{"compound": "HgMg4ZnS4Se2", "space_group": "Cm", "method": "GGA-PBE", "heat of formation [eV/atom]": -1.06}
{"compound": "ordered InP0.5Sb0.5", "space_group": "P3m1", "method": "GGA-PBE", "remark": "doubtful: it includes the strain energy of another functional's geometry", "heat of formation [eV/atom]": -0.12}